Calculated properties

According to r2SCAN+rVV10, the short-circuited Mo(110)/Pca2_1-Hf0.5Zr0.5O2(001)/Mo(110) heterostructure (8 cation planes thick, ordered alloy, bcc Mo strained to fit the film, single domain, polarization counted from cubic fluorite, with Si in place of all the outermost cations at its top interface, polarized toward the top interface) (remark: not checked against measurements; an interface reacted) has an Ez in the film (+z along the out-of-plane polarization) of -3.1 MV/cm.

At the LDA on r2SCAN+rVV10 geometries level, a Pca2_1 Hf0.5Zr0.5O2(111) ferroelectric capacitor with Pt(111) electrodes under short-circuit boundary conditions (6 cation planes thick, ordered alloy, fcc Pt strained to fit the film, abrupt single-domain model, polarization counted from cubic fluorite, with Al in place of all the outermost cations and 1/2 O removed for each outermost cation at its top interface, polarized toward the top interface) (remark: not checked against measurements; an electrode reconstructed) shows an Ez in the film (+z along the out-of-plane polarization) of 2.8 MV/cm.

At the RPBE on r2SCAN+rVV10 geometries level, the short-circuited W(110)/Pca2_1-Hf0.5Zr0.5O2(001)/W(110) heterostructure (8 cation planes thick, ordered alloy, bcc W strained to fit the film, abrupt single-domain model, polarization counted from cubic fluorite, with 1/2 O removed for each outermost cation at its top interface, polarized away from the top interface) (remark: not checked against measurements) shows an Ez in the film (+z along the out-of-plane polarization) of 2.7 MV/cm.

At the LDA on r2SCAN+rVV10 geometries level, a ferroelectric o-phase (Pca21) Hf0.5Zr0.5O2 (001) layer between two grounded Ti-terminated TiN (111) contacts (8 cation planes thick, ordered alloy, rock-salt TiN strained to fit the film, single domain, polarization counted from cubic fluorite, with Si in place of all the outermost cations at its top interface, polarized away from the top interface) (remark: not checked against measurements; an interface reacted; the film became distorted at an interface) shows an Ez in the film (+z along the out-of-plane polarization) of -6.5 MV/cm.